Simulation summary

| Compound | Case | Theory | Remark | Result |
|---|---|---|---|---|
| amorphous Ga-Zn-O with Ga:Zn = 1:2 | O atom (bonded to 4 Zn; 3.74 Å from the defect) at an O vacancy (charge +2; the missing O was bonded to 1 Ga and 3 Zn; nearest metals Ga at 2.1 Å, Zn at 2.3 Å, Zn at 2.4 Å, Zn at 2.5 Å and Zn at 3.2 Å) | LAK on r2SCAN geometries | such values missed their lab check; a learned potential made the glass | ¹⁷O quadrupolar coupling constant C_Q 2.50 MHz |
| interstitial chlorine in amorphous gallium zinc oxide (Ga:Zn = 2:1) | mean over sites | DD-PBE0 + transition-state theory with r2SCAN prefactors | a learned potential made the glass; not checked against measurements; a lower hop is often missed; one hop doesn't show how mobile it is | log10 of the Cl hopping rate in s⁻¹ over the lowest barrier, charge state -1, at 100 °C -5.3; log10 of the Cl hopping rate in s⁻¹ over the lowest barrier, charge state -1, at 250 °C -0.2; log10 of the Cl hopping rate in s⁻¹ over the lowest barrier, charge state -1, at 400 °C 2.6 |